Calculated properties

formula & symmetry & case & method & remark & result \\
\hline
SnCdSeTe & R3m & neutral Se vacancy, 28-atom cell & r2SCAN & - & average DOS within approximately ±0.4 eV of the Fermi level 0.121 states/eV per atom \\
NbS$_2$ (niobium sulfide) & - & neutral vacant sulfur site in a sheet, calculated in a cell of 36 atoms & PBEsol & - & average DOS within approximately ±0.4 eV of the Fermi level 0.563 states/eV per atom \\
triclinic GaAl$_5$P$_6$ (gallium aluminum phosphide) & P1 & neutral gallium-on-aluminum antisite (site 3 of 5), 48-atom supercell, referenced to the pure elements & r2SCAN & - & E$_{form}$ 0.46 eV \\
trigonal AgGaO$_2$ (silver gallium oxide) & P3m1 & (11-20) surface, slab thickness = 4.7 Å & SevenNet-0 (machine-learned potential) & - & surface formation energy 0.16 J/m2 \\
tetragonal AlSc$_2$GaN$_4$ (aluminum scandium gallium nitride) & I4/mmm & - & SevenNet-l3i5 (machine-learned potential) & - & volume per atom 10.5 Å³/atom \\
Cu3Pt & Pm-3m & (111) surface, 6.5 Å film & PBE & - & work function 5.08 eV \\
trigonal PbSbAsO$_6$ & P312 & - & PBEsol & - & theoretical energy gap 1.94 eV \\
Th2Al & I4/mcm & (101) surface, 9.0 Å film & r2SCAN & - & surface formation energy 1.29 J/m2 \\
orthorhombic Ge$_2$N$_2$O (1 1 0) & Cmc2$_1$ & slab thickness = 9.8 Å & PBEsol & - & IP 6.62 eV \\
Bi$_2$InSbTe$_6$ & - & neutral antimony-on-bismuth antisite (site 1 of 2) in a sheet, calculated in a cell of 20 atoms & PBEsol & - & thickness d from the bottommost to the topmost atom 7.356 Å; average outward relaxation of the first-neighbor shell around the defect -0.060 Å; maximum host-atom displacement 0.094 Å \\
tetragonal ordered FeS$_{0.5}$Se$_{0.5}$ & P4mm & atomically thin sheet, number of layers: 4 & PBEsol & doubtful & work function 4.81 eV \\
trigonal Ga$_3$PAsSb (11-20) & P3m1 & slab thickness = 4.1 Å & PBE & - & mean nearest-neighbour distance 2.420 Å; slab thickness between the outermost nuclei 3.029 Å; shortest interatomic distance 2.317 Å \\
tetragonal ordered Sc$_{0.5}$Al$_{0.5}$N (0 0 1) & I4$_1$/amd & slab thickness = 8.4 Å & PET-OMat-S (machine-learned potential) & - & surface formation energy 1.40 J/m2 \\
tetragonal TiMoN (titanium molybdenum nitride) & I4$_1$md & (1 1 0) surface, slab thickness = 5.9 Å & PBEsol & - & surface formation energy 2.96 J/m2 \\
CeAsS & P4/nmm & (100) surface, 5.9 Å film & r2SCAN & - & total magnetic moment per atom 0.16 μ_B/atom \\
monoclinic K$_2$Cu$_2$Cl$_3$Br$_3$ & Cm & - & PBE & - & average DOS within approximately ±0.4 eV of the Fermi level 0.575 states/eV per atom \\